{"formula": "NaCd2AlSe3S", "sg": "Cm", "xc": "PBEsol", "bulk modulus [GPa]": 44}
{"formula": "SnGe3RuP4", "sg": "P1", "xc": "PET-MAD-S 1.6 (machine-learned potential)", "bulk modulus [GPa]": 97}
{"formula": "PdMnTiHf", "sg": "P4mm", "xc": "MACE-MPA-0 (machine-learned potential)", "bulk modulus [GPa]": 118}
{"formula": "Ni2RhTi", "sg": "I4/mmm", "xc": "PBEsol", "bulk modulus [GPa]": 223}
{"formula": "Mg2SeTe", "sg": "R-3m", "xc": "PET-OMat-S (machine-learned potential)", "bulk modulus [GPa]": 53}
{"formula": "Mn3Al2Nb", "sg": "P4/mmm", "xc": "PBEsol", "bulk modulus [GPa]": 179}
{"formula": "GaRu8", "sg": "I4/mmm", "xc": "SevenNet-l3i5 (machine-learned potential)", "bulk modulus [GPa]": 290}
{"formula": "TiCu4Te2S2", "sg": "Fmm2", "xc": "PET-OMAD-S (machine-learned potential)", "bulk modulus [GPa]": 71}
{"formula": "V2NbCN2", "sg": "Imm2", "xc": "PBEsol", "bulk modulus [GPa]": 291}
{"formula": "BiCaS2Cl", "sg": "C2/m", "xc": "PBEsol", "bulk modulus [GPa]": 33}
{"formula": "In2Ca2S5", "sg": "P-3m1", "xc": "rVV10", "bulk modulus [GPa]": 42}
{"formula": "AlIrRuTa", "sg": "Pmmm", "xc": "PBEsol", "bulk modulus [GPa]": 260}